{"compound": "metallic rhodium", "space_group": "Fm-3m, cubic", "system": "step running along the [010] direction on the (100) facet, non-reconstructed (501) vicinal slab, 1 ML step height, 9.4 Å terrace width", "method": "PBEsol", "remark": "the same calculation in r2SCAN+rVV10 missed its lab check", "ledge formation energy per edge repeat unit [meV]": 470, "E_step per unit length [meV/Å]": 124.6}
{"compound": "zinc-blende SiGe", "system": "Rh at the Si position (Rh_Si), alloy with ordered site occupancy, spin-only moment 1 μ_B at charge state 0, 0 μ_B at charge state -1", "method": "HISS", "remark": "the same atoms are lower as another defect", "generalized coordinate change ΔQ, charge states 0/-1 [amu^½ Å]": 3.16, "max. atomic displacement, 0/-1 [Å]": 0.17}
{"compound": "aminated (001) surface of monoclinic HfO2, with 3.8 bridging NH2 and 3.8 bridging OH per nm²", "system": "etch step *Hf + *NH2 + HF(g) + H2O(g) → *Hf-F + H2O(g) + NH3(g) (HF turning NH2 into NH3, with H2O as the proton's relay), in-plane supercell area: 1.06 nm2", "method": "RPBE//r²SCAN+rVV10", "remark": "not checked against measurements; the surface is metastable, as it has a lower form", "joint adsorption energy of both molecules prior to reaction, with negative values for bound states [eV]": -0.22, "energy of reaction between the separated reactants and the separated products [eV]": -0.80, "reaction energy from the separated reactants to the separated products, at the best site found [eV]": -1.26, "energy of the adsorbed product state with respect to the separated reactants [eV]": -1.37}
{"compound": "orthorhombic-phase (100) Hf0.5Zr0.5O2 on top of a-SiO2", "system": "Hf atom (bonded to 6 O at 2.05 to 2.10 Å; 2.3 Å from the defect's centre; 4.2 Å into the orthorhombic Hf0.5Zr0.5O2 from the interface) at an O vacancy (charge +2; 3.0 Å into the orthorhombic Hf0.5Zr0.5O2 from the interface) in a stack", "method": "r²SCAN ΔSCF on HSE06 geometries", "remark": "atoms' shifts narrowly missed their lab check; one small model of the interface; the alloy is an ordered stand-in; the frozen core made Hf's shifts 21% too large in test molecules", "core-level Hf 4f binding-energy shift (relative to the mean line inside the orthorhombic Hf0.5Zr0.5O2 without the defect) [eV]": 0.26}
{"compound": "gas-phase reaction NHCl2 → NHCl + Cl", "method": "a collision-limit estimate on ωB97M(2)//PBE0-D3(BJ)", "remark": "not checked against measurements", "log10(k∞,max/s⁻¹) at 200 °C": -5.1, "log10(k∞,max/s⁻¹) at 300 °C": -1.3, "log10(k∞,max/s⁻¹) at 400 °C": 1.4}
{"compound": "amorphous InGaZnO_x (In/Ga/Zn molar ratio 2/1/1)", "system": "O atom (bonded to 2 In and 1 Zn; to 3 In and 1 Zn without the defect; 3.07 Å from the defect) at an O vacancy holding two H (charge 0; as two H on metals; the missing O was bonded to 4 In; nearest metals In at 1.9 Å, In at 2.4 Å, In at 2.6 Å, In at 3.5 Å and In at 3.6 Å)", "method": "HSE06 on r²SCAN geometries", "remark": "such values missed their lab check; a learned potential made the glass; includes a lasting rearrangement of the glass; the sign means little, as η is near 1", "¹⁷O QCC (C_Q) [MHz]": -2.93}
{"compound": "freestanding β-phase ZrNCl monolayer with one Cl atom replaced by O", "method": "r²SCAN+rVV10", "preferred charge state when the Fermi level lies at the middle of the band gap [e]": -1}
{"compound": "elemental silicon", "system": "monovacancy next to Cl in an interstitial position (Va_Si–Cl_i), N↑ − N↓ equivalent to 1 μB at q = +2 and 0 μB at q = +1", "method": "HISS", "remark": "may be a broken-symmetry spin state; such values missed their lab check", "E_rel (q = +2, from the q = +1 geometry) [eV]": 0.15, "S (q = +2, from the q = +1 geometry)": 9.8, "effective phonon energy ħΩ in charge state +2, along the +2/+1 configuration coordinate [meV]": 16, "E_rel (q = +1, from the q = +2 geometry) [eV]": 0.17, "S (q = +1, from the q = +2 geometry)": 9.7, "effective phonon energy ħΩ in charge state +1, along the +2/+1 configuration coordinate [meV]": 17}
{"compound": "amorphous SiO2 with a surface F coverage of 4.1 nm⁻²", "system": "etch step (*O)SiF3 + H2O(g) → *OH + SiF3(OH)(g) (H2O breaking the last Si-O back bond; once the site has reacted with 1 HF), reaction site: Si, initial bonds to F: 1.56, 1.57 and 1.57 Å, to O: 1.61 Å, bond broken: 1.61 Å, cell area: 1.45 nm²", "method": "HSE06-D3(BJ)//r²SCAN+rVV10", "remark": "r2SCAN+rVV10 missed its lab check on barriers; one patch of a glass that a learned potential made; one site of one small amorphous model; the surface is metastable, as it has a lower form", "barrier height ΔE‡ above the adsorbed pre-reaction complex [eV]": 0.94, "relative TS energy (separated reactants = 0) [eV]": 0.67, "backward barrier from the surface-bound products [eV]": 1.21, "overall energy barrier (largest increase from any state to a subsequent one, including desorption) [eV]": 0.94}
{"compound": "amorphous InGaZnO_x (In/Ga/Zn molar ratio 1/3/2)", "system": "Zn atom (bonded to 4 O; 3.48 Å from the defect) (the higher in shift of 2 such) at an O vacancy (charge 0; the missing O was bonded to 3 Ga; nearest metals Ga at 1.4 Å, Ga at 1.7 Å, Ga at 1.9 Å, Zn at 3.5 Å and Zn at 3.5 Å)", "method": "r²SCAN", "remark": "not checked against measurements; a learned potential made the glass; with the core hole its sign may differ", "initial-state ΔBE(Zn 1s) vs. the Zn mean in the defect-free film [eV]": -0.18, "Zn 1s binding energy shift in the initial-state approximation, relative to the same atom without the defect [eV]": -0.23}
{"compound": "amorphous indium-zinc oxide (1:1 In:Zn)", "system": "O atom (of a hydroxyl; neighbours Zn at 1.97 Å (which has 4 O), Zn at 2.06 Å (4 O), Zn at 2.46 Å (5 O); H at 1.024 Å; 1.02 Å from the defect) at interstitial H (charge +1; as a hydroxyl; nearest metals Zn at 2.2 Å, Zn at 2.3 Å, In at 2.4 Å, Zn at 2.8 Å and In at 2.9 Å)", "method": "LAK with a full core hole on r²SCAN geometries", "remark": "such values missed their lab check; a learned potential made the glass", "O K-edge XAS onset shift vs. the same atom in the defect-free structure [eV]": 1.35, "shift in the center of gravity of the O K-edge absorption relative to the same atom without the defect [eV]": 1.09}
{"compound": "amorphous In-Ga oxide (In:Ga = 3:1)", "system": "O atom (bonded to 2 In and 1 Ga; 2.58 Å from the defect) at an O vacancy holding two H (charge +2; as one H on metal and a hydroxyl; the missing O was bonded to 2 In and 2 Ga; nearest metals Ga at 2.0 Å, In at 2.2 Å, Ga at 2.2 Å, In at 2.7 Å and Ga at 3.4 Å)", "method": "LAK on r²SCAN geometries", "remark": "such values missed their lab check; a learned potential made the glass", "¹⁷O QCC (C_Q) [MHz]": 5.02}
{"compound": "single W atom adsorbed on Mo(110)", "method": "r²SCAN+rVV10", "remark": "this method missed its lab check on barriers", "lowest hopping diffusion barrier [eV]": 0.713}
{"compound": "iridium", "space_group": "Fm-3m, cubic", "system": "open step edge parallel to [11-2] between (111) terraces, non-reconstructed (354) vicinal slab, 1 ML step height, 10.8 Å terrace width", "method": "r²SCAN+rVV10 on rescaled PBEsol geometries", "remark": "this method missed its lab check", "ledge formation energy per edge repeat unit [meV]": 1399, "E_step per unit length [meV/Å]": 296.9}
{"compound": "amorphous Ta2O5 with 4.7 OH per nm²", "system": "reaction MoCl5 → MoCl4* + Cl* at a full inhibitor layer of acetic acid (bound by AcOH + OH* → C2H3O2* + H2O; 3.9 per nm²), less one molecule per cell,, 1.27 nm² cell", "method": "r²SCAN+rVV10", "remark": "one patch of a glass that a learned potential made; the slab has a lower form", "Bader charge on the reacting Ta atom in the transition state [e]": 2.99, "Bader charge on the reacting O atom in the transition state [e]": -1.25, "Bader charge on the reacting Mo atom in the transition state [e]": 2.10, "Bader charge on the reacting Cl atom in the transition state [e]": -0.52}
{"compound": "five-coordinate site of GaF3(01-12)", "system": "ligand transfer F* + BCl3 → Cl* + BFCl2, which hands Cl to a top Ga atom (originally bonded to 5 F), in-plane supercell area: 2.01 nm2", "method": "HSE06-D3(BJ)//r²SCAN+rVV10", "remark": "r2SCAN+rVV10 missed its lab check on barriers; a lower path may exist; the ligand ends on another atom; the saddle may be that of another motion", "overall barrier including desorption (largest rise from any state to a later one) [eV]": 0.19}
{"compound": "gaseous GeCl3(OSiH3)⁺", "system": "doublet, cation of: trichloro(siloxy)germane", "method": "ωB97X-D3(BJ)", "remark": "the ion is at best metastable", "largest ∠Cl–Ge–O [degrees]": 113}
{"compound": "V_O + N near the interface of a-HfO2 on a-InGaZn4O7", "system": "a-InGaZn4O7 side of interface 1, d = 1.8 Å", "method": "r²SCAN", "remark": "one site in one model; not checked against measurements", "N binding energy at fixed charge state q = 0 (free-atom reference, positive = bound) [eV]": 3.82}
{"compound": "solid Co(C10H20N3S2)3 (C10H20N3S2 has SMILES CCN(CC)C(=S)N=C([S-])N(CC)CC)", "system": "molecular crystal, space group P21/c, 4 formula units per primitive cell", "method": "r²SCAN-D4//rev-vdW-DF2", "remark": "the same calculation in rev-vdW-DF2 missed its lab check on differences between like compounds", "static sublimation energy without vibrational contributions [kJ/mol]": 232.7, "latent heat of sublimation at 298 K, estimated by subtracting 2RT from the static energy [kJ/mol]": 227.7, "change in D4 dispersion energy on sublimation (static, gas minus crystal) [kJ/mol]": 153.4}
{"compound": "one Ti dopant at a first-layer Ta lattice site of the Ta(110) slab", "method": "r²SCAN+rVV10 on rescaled rev-vdW-DF2 geometries", "remark": "the same calculation in rev-vdW-DF2 missed its lab check on pure metals", "substitutional energy of Ti at the Ta site (μ_Ti and μ_Ta from the pure solids) [eV]": -0.16, "segregation energy ΔE_seg referenced to a like site 4.6 Å beneath the surface (negative values favour this site) [eV]": -0.33}
{"compound": "Mo(cyclo[CCHCHCHCHCH]) adsorbed on Si-terminated tetragonal MoSi2(112)", "method": "rev-vdW-DF2", "net Bader charge of the adsorbate [e]": -0.41, "work function change upon adsorption at one adsorbate per 1.24 nm² [eV]": -0.62, "top harmonic vibrational frequency of the adsorbed species [cm^-1]": 3111}
{"compound": "gas-phase oxidative addition Ir(MeCp) + H2O → IrH(MeCp)(OH)", "method": "ωB97X-D3(BJ)", "change in entropy from reactants to products at 298 K and 1 bar [J/(mol K)]": -169.6, "zero-point energy correction to the reaction enthalpy [kJ/mol]": 8.6}
{"compound": "adsorbed CN on the Si-terminated (112) surface of tetragonal WSi2", "system": "periodic surface cell of 1.24 square nanometres", "method": "rev-vdW-DF2", "remark": "not checked against measurements", "adlayer energy of formation normalized per adsorbate, 0.8 adsorbates per nm², reference gases CH4, NH3 and H2 [eV]": 2.28, "adlayer energy of formation normalized per adsorbate, 3.2 adsorbates per nm², reference gases CH4, NH3 and H2 [eV]": 2.43}
{"compound": "zirconium disilicide", "space_group": "Cmcm, orthorhombic", "system": "off-center substitutional O at the Si site, Si 4c site with nearest-neighbor Si at 2.39 Å", "method": "r²SCAN", "remark": "not checked against measurements", "relative formation energy of O (most stable site = 0) under extreme Zr-rich conditions, at which a native defect forms at no energy cost [eV]": 0.00, "relative formation energy of O (most stable site = 0) under extreme Si-rich conditions, at which a native defect forms at no energy cost [eV]": 1.01, "relative formation energy of O (most stable site = 0) at chemical potentials midway between the two limits [eV]": 0.00}